{"compound": "Si", "space_group": "Fd3̄m", "system": "(111) cleavage through a layer of substitutional Pb on Si sites, Pb coverage 1.95 atoms nm⁻² or 1 per 4 primitive 1×1 cells, no net cell charge, cleavage through a 2.36 Å interlayer gap", "method": "PBEsol on rescaled r²SCAN geometries", "remark": "not checked against measurements; may depend on the slab's thickness; less certain, as the guest may lift the face's reconstruction", "relaxed ΔW_sep per Pb atom (bulk-to-surface E_seg, negative if embrittling) [eV]": -1.37, "change in relaxed work of separation ΔW_sep/W_sep,0 relative to the pure crystal [%]": -15.2, "relaxed work of separation W_sep (both surfaces combined) [J/m^2]": 2.41}
{"compound": "Cu", "space_group": "Fm-3m", "system": "cleavage through a sheet of Pb on Cu sites in the (111) plane, 4.52 Pb per nm² or 1 per 4 primitive cells of the plane, neutral cell, cut between atomic planes 2.06 Å apart", "method": "RPBE on rescaled r²SCAN geometries", "remark": "the same calculation in r2SCAN missed its lab check", "relaxed ΔW_sep per Pb atom (bulk-to-surface E_seg, negative if embrittling) [eV]": -2.15, "change in relaxed work of separation ΔW_sep/W_sep,0 relative to the pure crystal [%]": -66.2}